{"formula": "AlH3(N(CH3)3) adsorbed on Ir(111) precovered with 11.6 Al per nm²", "case": "1.03 nm² cell", "xc": "RPBE//rev-vdW-DF2", "remark": "the same calculation in rev-vdW-DF2 missed its lab check on clean surfaces; the surface itself rearranges; an adsorbed state may be short-lived; it may split as it lands; the search may have missed a lower arrangement of the layer", "change in adsorption energy from the clean surface (positive if weaker) [eV]": 2.77}
{"formula": "NH2NH on acac-precovered Ru(0001) (1.9 acac/nm²)", "case": "1.59 nm² cell, acac: acetylacetonate", "xc": "rev-vdW-DF2", "remark": "this method missed its lab check on clean surfaces; the clean surface's cell may differ in width", "change in adsorption energy from the clean surface (positive if weaker) [eV]": 0.18}
{"formula": "atomic O coadsorbed with Cp on Rh(211) (Cp preadsorbed at 1.7 per nm²)", "case": "supercell area of 1.78 nm²", "xc": "RPBE//rev-vdW-DF2", "remark": "the same calculation in rev-vdW-DF2 missed its lab check on clean surfaces; the search may have missed a lower arrangement of the layer; the clean surface's cell may differ in width", "change in adsorption energy from the clean surface (positive if weaker) [eV]": -0.08}
{"formula": "Mo((CH3)3CN)2(N(CH3)2)2 adsorbed on Mo(321) precovered with 5.4 Al per nm²", "case": "1.67 nm² cell", "xc": "r²SCAN+rVV10//rev-vdW-DF2", "remark": "the same calculation in rev-vdW-DF2 missed its lab check on clean surfaces; an adsorbed state may be short-lived", "change in adsorption energy from the clean surface (positive if weaker) [eV]": 1.89}
{"formula": "SiH3SiH2 adsorbed on the Si-terminated (111) face of CoSi2 after preadsorption of 6.3 CH2CHCH2 species per nm²", "case": "supercell area of 1.12 nm²", "xc": "RPBE//rev-vdW-DF2", "remark": "the same calculation in rev-vdW-DF2 missed its lab check on clean surfaces; the surface itself rearranges; the layer rearranges into a higher form than its reference, and a lower one may exist; a bond is so stretched that an adsorbate may be little more than its pieces; the search may have missed a lower arrangement of the layer", "change in adsorption energy from the clean surface (positive if weaker) [eV]": 2.39}
{"formula": "SiI4 adsorbed on Si-terminated tetragonal MoSi2(112) precovered with 7.3 Si per nm²", "case": "1.24 nm² cell", "xc": "r²SCAN+rVV10//rev-vdW-DF2", "remark": "the same calculation in rev-vdW-DF2 missed its lab check on clean surfaces; an adsorbate has partly split; an adsorbed state may be short-lived; the search may have missed a lower arrangement of the layer; it binds differently on the clean surface", "change in adsorption energy from the clean surface (positive if weaker) [eV]": 1.11}
{"formula": "Cu(acac) adsorbed on Al-terminated θ-CuAl2(001) precovered with 10.9 O per nm²", "case": "1.83 nm² cell, acac: acetylacetonate", "xc": "rev-vdW-DF2", "remark": "this method missed its lab check on clean surfaces; the surface itself rearranges; a bond is so stretched that an adsorbate may be little more than its pieces; the layer rearranges into a higher form than its reference, and a lower one may exist; an adsorbed state may be short-lived; the layer has a lower arrangement that the search missed; the clean surface's cell may differ in width", "change in adsorption energy from the clean surface (positive if weaker) [eV]": 0.21}
{"formula": "N(CH3)2 adsorbed on Si-terminated C54-TiSi2(111) precovered with 8.8 Si per nm²", "case": "1.82 nm² cell", "xc": "optB88-vdW//rev-vdW-DF2", "remark": "the same calculation in rev-vdW-DF2 missed its lab check on clean surfaces; the surface itself rearranges; the search may have missed a lower arrangement of the layer; the clean surface's cell may differ in width", "change in adsorption energy from the clean surface (positive if weaker) [eV]": 0.08}
{"formula": "AlH3(N(CH3)3) adsorbed on Al/Ni-terminated NiAl(110) precovered with 1.8 (Cp) per nm²", "case": "supercell area of 1.64 nm²", "xc": "RPBE//rev-vdW-DF2", "remark": "the same calculation in rev-vdW-DF2 missed its lab check on clean surfaces; the clean surface's cell may differ in width", "change in adsorption energy from the clean surface (positive if weaker) [eV]": 0.26}
{"formula": "Al(CH3)2Cl adsorbed on Al-terminated γ-TiAl(110) precovered with 8.8 Cl per nm²", "case": "supercell area of 1.37 nm²", "xc": "rev-vdW-DF2", "remark": "this method missed its lab check on clean surfaces; the surface itself rearranges; the layer rearranges into a lower form than its reference; an adsorbed state may be short-lived; the search may have missed a lower arrangement of the layer; may include a further rebuilding of the surface; the layer is metastable; it binds differently on the clean surface", "change in adsorption energy from the clean surface (positive if weaker) [eV]": 0.94}
{"formula": "SiH3 adsorbed on Si-terminated NiSi2(111) precovered with 3.3 (EtCp) per nm²", "case": "supercell area of 1.54 nm²", "xc": "r²SCAN+rVV10//rev-vdW-DF2", "remark": "the same calculation in rev-vdW-DF2 missed its lab check on clean surfaces; the layer has a lower arrangement that the search missed; the search may have missed a lower arrangement of the layer; the clean surface's cell may differ in width", "change in adsorption energy from the clean surface (positive if weaker) [eV]": 0.44}
{"formula": "Al(N(CH3)2)3 adsorbed on Al/Rh-terminated RhAl(110) precovered with 12.4 F per nm²", "case": "1.77 nm² cell", "xc": "optB88-vdW//rev-vdW-DF2", "remark": "the same calculation in rev-vdW-DF2 missed its lab check on clean surfaces; the surface itself rearranges; the layer rearranges into a higher form than its reference, and a lower one may exist; an adsorbed state may be short-lived; the layer has a lower arrangement that the search missed; may include a further rebuilding of the surface; it binds differently on the clean surface", "change in adsorption energy from the clean surface (positive if weaker) [eV]": -0.49}
{"formula": "atomic C adsorbed on Al/Sc-terminated Al3Sc(111) precovered with 13.8 Al per nm²", "case": "supercell area of 1.16 nm²", "xc": "RPBE//rev-vdW-DF2", "remark": "the same calculation in rev-vdW-DF2 missed its lab check on clean surfaces; an adsorbed atom has sunk below the surface", "change in adsorption energy from the clean surface (positive if weaker) [eV]": -0.04}
{"formula": "Ni(CO)4 adsorbed on Ni/Si-terminated NiSi(111) precovered with 2.6 Si per nm²", "case": "1.16 nm² cell", "xc": "optB88-vdW//rev-vdW-DF2", "remark": "the same calculation in rev-vdW-DF2 missed its lab check on clean surfaces; an adsorbed state may be short-lived; it binds differently on the clean surface", "change in adsorption energy from the clean surface (positive if weaker) [eV]": 0.56}